DFT results

Q: What does HISS give for an O vacancy near the interface of amorphous La2O3 on amorphous SiO2 (4.0 Å into the amorphous La2O3 from interface 2, at a site bonded to 4 La) (remark: one site in one model; a metastable level in HSE06; the glass itself may hold the carrier; the defect moves or rebonds away from this site; not converged with the cell's size; a lower structure may be missing; the same calculation in HSE06 missed its lab check)?
A: The transition level above valence band of amorphous La2O3 (+2/+1) is 5.28 eV.

Q: What does TASK give for an O vacancy near the interface of amorphous La2O3 on amorphous HfO2 (3.5 Å into the amorphous La2O3 from interface 1, at a site bonded to 4 La) (remark: one site in one model; a metastable level in HSE06; the glass itself may hold the carrier; the defect moves or rebonds away from this site; includes a wider rearrangement of the stack; not converged with the cell's size; a lower structure may be missing; the same calculation in HSE06 missed its lab check)?
A: The transition level above valence band of amorphous La2O3 (+2/+1) is 4.49 eV.